We ran MACE-MPA-0 (machine-learned potential) on Ti3Mo2 in R-3m (-1% biaxial strain in the (0001) plane) (remark: without LO-TO splitting) and found that its highest zone-center phonon is 229 cm-1.

When Ga$_4$Ti$_2$Ca in I4/mmm is calculated with DFT (LDA) (remark: doubtful: it includes the strain energy of another functional's geometry), the formation energy is -0.50 eV/atom.

We ran RPA@r²SCAN on Ru$_2$V in Immm and found that its formation energy is -0.03 eV/atom.

We ran MACE-MPA-0 (machine-learned potential) on NiAg$_2$Si in P6$_3$/mmc and found that its lowest optical phonon at the zone centre (negative if imaginary) is 69.93 cm⁻¹.

When Al$_2$InP$_2$Sb in I$\bar{4}$m2 (at p = 2 GPa) is calculated with DFT-r2SCAN, the theoretical smallest direct gap is 1.345 eV.

When NbZr5C6 in P-3m1 is calculated with PET-OMAD-S (machine-learned potential), the volume is 12.4 Å³/atom.

We ran DFT-PBEsol on ordered Cs$_{0.5}$K$_{0.5}$NaTe in P4mm and found that its hole mass (harmonic mean over directions) is 0.917 m_e, its shear modulus (Hill average) is 7.88 GPa, its Young's modulus (Hill average) is 20.49 GPa, its elastic constant C11 is 31.17 GPa and its elastic constant C12 is 6.56 GPa.

When Sr2ZrTiO6 in Pm is calculated with DFT-PBEsol, the electron effective mass is 1.04 m_e.